Simulation summary

Formula  Symmetry  System  Method  Remark  Result
wurtzite GaN  P63mc  Al on Ga's site next to Cd on Ga's site, charge -1, atom: Cd with 4 N at 2.18 to 2.19 Å, part of the defect  HSE06 ΔSCF on r2SCAN geometries  such values missed their lab check, which had only other elements  Cd 3d binding energy minus that of cadmium substituting for gallium in charge state -1 0.03 eV
indium(III) phosphide (InP)  -  P–Cd defect pair (P_In–Cd_In), charge -1, atom: Cd with 4 P at 2.53 to 2.63 Å, part of the defect  PBEsol ΔSCF on r2SCAN geometries  such values missed their lab check, which had only other elements; one k-point can split like atoms by about 0.3 eV  Cd 3d binding energy minus that of cadmium substituting for indium in charge state -1 0.15 eV
cadmium(II) telluride (CdTe)  -  Ag atom occupying a Cd lattice site (Ag_Cd), charge -1, atom: Cd with 4 Te at 2.80 to 2.85 Å, 4.6 Å from the defect  r2SCAN ΔSCF  such values missed their lab check, which had only other elements  change in cadmium 3d binding energy from its perfect-crystal value -0.31 eV; Cd 3d BE shift due to initial-state effects, relative to the perfect lattice -0.31 eV; screening contribution to the Cd 3d binding-energy shift with respect to the pristine crystal 0.00 eV